When a two-dimensional (2D) nanosheet of PbO (biaxially strained in plane by +1%) is calculated with DFT-PBE, the mean nearest-neighbour (NN) spacing is 2.353 angstrom, the separation of the outermost nuclei along the surface normal is 2.366 angstrom, the shortest O nearest-neighbour distance is 2.353 angstrom and the distance from oxygen to the furthest atom in its first coordination sphere is 2.353 angstrom.
When a two-dimensional (2D) nanosheet of WNI (in the unit cell of WNBr) is calculated with DFT-PBE, the mean nearest-neighbour (NN) spacing is 2.313 angstrom, the separation of the outermost nuclei along the surface normal is 3.047 angstrom and the avg. NN distance at the I site (3 neighbors) is 2.949 angstrom.
We ran DFT-PBEsol on trigonal Mg₂Zn₂S₃Se (space group P3m1) (+2.4% biaxial (101̄0) strain at constant perpendicular cell length) and found that its mean nearest-neighbour (NN) spacing is 2.412 angstrom, its shortest Zn nearest-neighbour distance is 2.355 angstrom and its distance from zinc to the furthest atom in its first coordination sphere is 2.416 angstrom.
When rhombohedral TiBiFe₂O₆ (space group R3) (+3% biaxial (0001) strain at constant perpendicular cell length) is calculated with DFT-PBEsol, the mean nearest-neighbour (NN) spacing is 2.014 angstrom, the shortest Ti nearest-neighbour distance is 1.955 angstrom and the distance from titanium to the furthest atom in its first coordination sphere is 2.080 angstrom.
When rhombohedral K₂ClBr (space group R3̄m) (-3% biaxial (0001) strain at constant perpendicular cell length) is calculated with DFT-PBEsol, the mean nearest-neighbour (NN) spacing is 3.098 angstrom, the shortest K nearest-neighbour distance is 3.071 angstrom and the distance from potassium to the furthest atom in its first coordination sphere is 3.178 angstrom.
When InCuO (space group P2/c) (+4.5% uniaxial strain along [100], other dimensions held) is calculated with DFT-PBEsol, the mean nearest-neighbour (NN) spacing is 1.993 angstrom, the shortest Cu nearest-neighbour distance is 1.809 angstrom and the distance from copper to the furthest atom in its first coordination sphere is 1.815 angstrom.
When a two-dimensional (2D) nanosheet of VOBr (biaxially strained in plane by -0.75%) is calculated with DFT-r2SCAN, the mean nearest-neighbour (NN) spacing is 2.148 angstrom, the separation of the outermost nuclei along the surface normal is 5.546 angstrom, the shortest V nearest-neighbour distance is 1.962 angstrom and the distance from vanadium to the furthest atom in its first coordination sphere is 2.103 angstrom.
We ran DFT-PBE on rhombohedral Hf₂Ti₃CN₄ (space group R3m) ([0001]–[11̄00] shear strain: +2.25%) and found that its mean nearest-neighbour (NN) spacing is 2.161 angstrom, its shortest C nearest-neighbour distance is 2.151 angstrom and its distance from carbon to the furthest atom in its first coordination sphere is 2.239 angstrom.
We ran DFT-PBEsol on rhombohedral Ti₂CH (space group R3̄m) (in the unit cell of Hf₂CH) and found that its mean nearest-neighbour (NN) spacing is 2.240 angstrom and its avg. NN distance at the Ti site (6 neighbors) is 2.298 angstrom.
We ran DFT-PBEsol on monoclinic CoNi₃Si₄ (space group Pm) (+3% biaxial (100) strain at constant perpendicular cell length) and found that its mean nearest-neighbour (NN) spacing is 2.289 angstrom, its shortest Ni nearest-neighbour distance is 2.281 angstrom and its distance from nickel to the furthest atom in its first coordination sphere is 2.800 angstrom.
When a two-dimensional (2D) nanosheet of HfMoS₄ is calculated with DFT-PBE, the mean nearest-neighbour (NN) spacing is 2.458 angstrom, the separation of the outermost nuclei along the surface normal is 3.164 angstrom, the unit cell dimension a is 3.328 angstrom, the unit-cell edge length b is 5.894 angstrom and the avg. NN distance at the Hf site (6 neighbors) is 2.542 angstrom.
We ran DFT-PBE on cubic Ba₃SrO₄ (space group Pm3̄m) ([110]–[001] shear strain: +2.25%) and found that its mean nearest-neighbour (NN) spacing is 2.753 angstrom, its shortest O nearest-neighbour distance is 2.753 angstrom and its distance from oxygen to the furthest atom in its first coordination sphere is 2.753 angstrom.
When baddeleyite-type HfO₂ (uniaxial ε_[010] = +2%, ε_⊥ = 0) is calculated with DFT-PBE, the mean nearest-neighbour (NN) spacing is 2.107 angstrom and the shortest O nearest-neighbour distance is 2.072 angstrom.
We ran DFT-PBE on trigonal InGaAs₂ (space group P3m1) (in the unit cell of InGaSb₂) and found that its mean nearest-neighbour (NN) spacing is 2.735 angstrom and its avg. NN distance at the As site (4 neighbors) is 2.786 angstrom.
When tetragonal H (space group I4/mmm) (under uniaxial strain of +1.2% in the [001] direction) is calculated with rev-vdW-DF2, the mean nearest-neighbour (NN) spacing is 0.751 angstrom and the mean ε_trans is -0.611 %.
When hexagonal MgCo₆Ge₆ (space group P6/mmm) (+1% biaxial (101̄0) strain at constant perpendicular cell length) is calculated with DFT-PBE, the mean nearest-neighbour (NN) spacing is 2.467 angstrom, the shortest Co nearest-neighbour distance is 2.434 angstrom and the distance from cobalt to the furthest atom in its first coordination sphere is 2.647 angstrom.
When tetragonal Ru₂Ge₃ (+1.5% biaxial (001) strain at constant perpendicular cell length) is calculated with DFT-r2SCAN, the mean nearest-neighbour (NN) spacing is 2.438 angstrom, the shortest Ru nearest-neighbour distance is 2.412 angstrom and the distance from ruthenium to the furthest atom in its first coordination sphere is 2.728 angstrom.
We ran DFT-PBE on a two-dimensional (2D) nanosheet of Sb₂Se₂Te (biaxially strained in plane by -1.5%) and found that its mean nearest-neighbour (NN) spacing is 2.912 angstrom, its separation of the outermost nuclei along the surface normal is 7.097 angstrom, its shortest Te nearest-neighbour distance is 2.969 angstrom and its distance from tellurium to the furthest atom in its first coordination sphere is 2.969 angstrom.
We ran DFT-PBE on MgLu4Pd2Zn (space group R-3m) (+2.4% biaxial strain in the (0001) plane, other dimensions held) and found that its mean nearest-neighbour (NN) spacing is 3.011 angstrom, its shortest Mg nearest-neighbour distance is 3.135 angstrom and its distance from magnesium to the furthest atom in its first coordination sphere is 3.483 angstrom.
We ran PBE+D3(BJ) on monoclinic AlCl₃ (space group C2/m) (+1.5% biaxial (001) strain at constant perpendicular cell length) and found that its mean nearest-neighbour (NN) spacing is 2.343 angstrom, its shortest Cl nearest-neighbour distance is 2.343 angstrom and its distance from chlorine to the furthest atom in its first coordination sphere is 2.344 angstrom.
When tetragonal BaNi2As2 (space group I4/mmm) (+2.25% biaxial strain in the (001) plane, other dimensions held) is calculated with DFT-PBEsol, the mean nearest-neighbour (NN) spacing is 2.578 angstrom, the shortest Ba nearest-neighbour distance is 3.473 angstrom and the distance from barium to the furthest atom in its first coordination sphere is 3.583 angstrom.
We ran DFT-PBEsol on Ca2HfRuO6 (space group C2/m) (on the lattice of Sr2HfRuO6) and found that its mean nearest-neighbour (NN) spacing is 2.099 angstrom and its avg. NN distance at the Ca site (12 neighbors) is 2.839 angstrom.
When tetragonal SnSi₂C₃ (space group I4̄m2) (+2.4% biaxial (001) strain at constant perpendicular cell length) is calculated with DFT-PBEsol, the mean nearest-neighbour (NN) spacing is 1.980 angstrom, the shortest C nearest-neighbour distance is 1.939 angstrom and the distance from carbon to the furthest atom in its first coordination sphere is 2.162 angstrom.
When SrCaCo2O4 (space group I4/mmm) (+1.5% biaxial strain in the (110) plane, other dimensions held) is calculated with DFT-PBE, the mean nearest-neighbour (NN) spacing is 2.092 angstrom, the shortest Ca nearest-neighbour distance is 2.587 angstrom and the distance from calcium to the furthest atom in its first coordination sphere is 2.608 angstrom.